Computed values

| Compound | System | Method | Remark | Core-level Ir 4f7/2 binding energy (from the Fermi level, calibrated to one measured line) [eV] | Core-level Ir 4f7/2 binding-energy shift (relative to the substrate's own line) [eV] | Initial-state part of the Ir 4f7/2 shift (relative to the substrate's own line) [eV] | Final-state (screening) part of the Ir 4f7/2 shift (relative to the substrate's own line) [eV] |
|---|---|---|---|---|---|---|---|
| clean Ir(111) | surface Ir atom (bonded to H and 9 Ir, and to 2 B of the adsorbate; 0.2 Å above the adsorbate-free surface's top heavy atom) beside reacted B2H6 (split into B2H3 (on Ir) and 3 × H (on Ir)), adsorbed at an areal density of 0.98/nm² | r2SCAN ΔSCF on r2SCAN+rVV10 geometries | its lab check passed, but had no case like this; other products may be lower | 60.80 | -0.01 | -0.28 | 0.27 |